With GGA-PBEsol, we obtain for trigonal Rb4PtPdC4 in P-3m1, #164 (-3% biaxial strain in the (0001) plane) a frequency of the lowest Γ-point optical mode (negative values denote imaginary frequencies) of 41.39 cm^-1.
Calculations on cubic Ag2PtGa in F-43m, #216 with GGA-PBE yield a frequency of the lowest Γ-point optical mode (negative values denote imaginary frequencies) of 92.73 cm^-1.
With MACE-MPA-0 (machine-learned potential), we obtain for CdZnO2 in P4/mmm a frequency of the lowest Γ-point optical mode (negative values denote imaginary frequencies) of -99.30 cm^-1.
With PW91, we obtain for rhombohedral Au5Bi in R32, #155 a frequency of the lowest Γ-point optical mode (negative values denote imaginary frequencies) of 25.31 cm^-1.
With GGA-PBE, we obtain for C15 HfZn2 a frequency of the lowest Γ-point optical mode (negative values denote imaginary frequencies) of 88.43 cm^-1.
Calculations on 2H-LiNbS2 in P63/mmc, #194 with GGA-PBEsol yield a frequency of the lowest Γ-point optical mode (negative values denote imaginary frequencies) of 61.71 cm^-1.
With PET-OMat-S+D3(BJ) (machine-learned potential), we obtain for orthorhombic In5Al2PAs6 in Imm2, #44 a frequency of the lowest Γ-point optical mode (negative values denote imaginary frequencies) of 36.63 cm^-1.
Calculations on alpha-GeTe in R3m (+1% uniaxial strain along [11-20]) with PET-MAD-S 1.6 (machine-learned potential) yield a frequency of the lowest Γ-point optical mode (negative values denote imaginary frequencies) of 105.4 cm^-1.
Calculations on rhombohedral ordered CuSn0.5Ge0.5O3 in R3, #146 with MACE-MPA-0 (machine-learned potential) yield a frequency of the lowest Γ-point optical mode (negative values denote imaginary frequencies) of 92.33 cm^-1.
With rev-vdW-DF2, we obtain for alpha-SnSe in Pnma (-1.6% biaxial strain in the (100) plane) a frequency of the lowest Γ-point optical mode (negative values denote imaginary frequencies) of 27.62 cm^-1.
Calculations on orthorhombic Mo2CrN3 in Cmc21, #36 with PET-OMat-S (machine-learned potential) yield a frequency of the lowest Γ-point optical mode (negative values denote imaginary frequencies) of 110.7 cm^-1.
With GGA-PBE, we obtain for MgO in Pm-3n a frequency of the lowest Γ-point optical mode (negative values denote imaginary frequencies) of 191.9 cm^-1 and an average electronic part of the relative permittivity of 2.596. In the lab, MgO (Fm-3m) shows an electronic permittivity of 2.95 (square of refractive index).
With PBE+D3(BJ), we obtain for rock-salt NaBr in Fm-3m (+2.4% biaxial strain in the (001) plane) a frequency of the lowest Γ-point optical mode (negative values denote imaginary frequencies) of 118.5 cm^-1, an average electronic part of the relative permittivity of 2.862, a long-wavelength index of refraction (isotropic average) of 1.692 and a birefringence Δn (ne − no) of -0.003. In experiments on unstrained NaBr (Fm-3m), the refractive index is 1.641 (at 589 nm, 298 K). In experiments on unstrained NaBr (NaCl type, Fm-3m), the electronic permittivity is 2.62.
Calculations on YScO3 in R3c (on the lattice of YLuO3) with MACE-MPA-0 (machine-learned potential) yield a frequency of the lowest Γ-point optical mode (negative values denote imaginary frequencies) of 135.7 cm^-1.
With GGA-PBEsol, we obtain for rhombohedral ordered In0.5Ga0.25Al0.25P in R3m, #160 (at 3 GPa) a frequency of the lowest Γ-point optical mode (negative values denote imaginary frequencies) of 42.79 cm^-1.
With PET-OMAD-S (machine-learned potential), we obtain for orthorhombic TaAl in Cmmm, #65 (remark: doubtful: it relaxed to a cell whose proportions differ from the given one's by over 8%) a frequency of the lowest Γ-point optical mode (negative values denote imaginary frequencies) of 223.6 cm^-1.